Simulation summary

Compound, Symmetry, Case, Functional, Mean specific surface energy [J/m²], Tensile surface stress averaged over both faces and all in-plane directions [N/m]
Dy4MgRh, F-43m, "(111) surface, ending in 3 Dy over Mg and, on the other side, ending in 3 Dy over Mg3Rh", r2SCAN, 1.06, 0.9